* organosilicate glass (SiCOH) with one methyl group to each Si (modelled as Si22C22O33H66), reaction Si-O + H2O → Si-OH + H-O of one molecule with one Si-O bond, at one 1.65 Å bond picked for a low transition state and for a low product, with the attacked Si bonded to 3 O and 1 C, and the leaving O to 2 Si at an angle of 128° to the bond: r2SCAN+rVV10 (remark: this method missed its lab check on reaction energies; the glass is a bond-switching model) reaction energy relative to the gas-phase molecule and the pristine glass (negative = exothermic) -0.59 eV
* SiCH₂CHCH₂* → CH₂CHCH₂* + Si* on the (111) face of NiSi₂ terminated by Si: RPBE//rev-vdW-DF2 (remark: not checked against measurements) reaction energy E_rxn, non-interacting separate adsorbates -0.12 eV
* reaction AlH2(Me-amd)* → AlH(Me-amd)* + H* on Al/Sc-terminated Al3Sc(111), Me-amd: N,N'-dimethylacetamidinate: r2SCAN+rVV10//rev-vdW-DF2 (remark: this method puts whole depositions too far uphill) reaction energy E_rxn, non-interacting separate adsorbates -0.81 eV
* clean Mo(110), reaction Mo(cht)(CO)3 → Mo(cht)(CO)2* + CO* (Mo(cht)(CO)3 = tricarbonyl(cycloheptatriene)molybdenum) at a full inhibitor layer of aniline (bound by aniline → C6H6N* + ½ H2; 2.6 per nm²), cell footprint 1.54 nm²: rev-vdW-DF2//r2SCAN+rVV10 (remark: not checked against measurements) reaction energy before product desorption, relative to the separated reactants -0.08 eV
* the reaction CH3C* → CH3* + C* on N-terminated ε-TaN(10-11): r2SCAN+rVV10//rev-vdW-DF2 (remark: not checked against measurements) reaction energy E_rxn, non-interacting separate adsorbates 0.59 eV
* Si0.5Ge0.5(100)-(2×1), with one F on each dimer atom, etch step (*Si)2(*SiF)GeF + F2(g) → (*Si)(*SiF)GeF2 + *SiF (F2 breaking the Ge-Si back bond), at a site where one Ge atom starts bonded to F at 1.74, Si at 2.40, Si at 2.41, Si at 2.46 Å, 1.22 nm² cell: HSE06-D3(BJ)//r2SCAN+rVV10 (remark: not checked against measurements; one random arrangement of the alloy) energy of the product relative to the separated reactants -6.13 eV
* reaction cyclo[C(C)CCHC(CC)CHCH]* → CCHC(CC)CHCHCC* on Ru(0001) precovered with 9.8 O per nm², 1.02 nm² of surface per periodic cell: RPBE//rev-vdW-DF2 (remark: not checked against measurements; the layer rearranges into a higher form than its reference, and a lower one may exist; an adsorbed state may be short-lived) reaction energy E_rxn, non-interacting separate adsorbates 0.31 eV
* elementary step CH₂CCHC* + * → CHCCHC* + H* on Rh(111): optB88-vdW//rev-vdW-DF2 (remark: not checked against measurements) reaction energy E_rxn, non-interacting separate adsorbates 0.12 eV